First-principles data

Crystal & Symmetry & System & Theory & Remark & Highest-frequency Γ mode without LO–TO splitting [cm⁻¹] \\
\hline
cubic Laves phase PbAu$_2$ & - & - & DFT-LDA & without LO-TO splitting & 200 \\
ordered AlSe$_{0.5}$S$_{0.5}$ & R3m & - & DFT-LDA & without LO-TO splitting & 474 \\
TaSiC$_2$ & P6$_3$mc & - & PET-MAD-S 1.6 (machine-learned potential) & without LO-TO splitting & 780 \\
alpha-caesium lead triiodide & - & at p = 0.5 GPa & PET-OMat-S (machine-learned potential) & without LO-TO splitting & 74 \\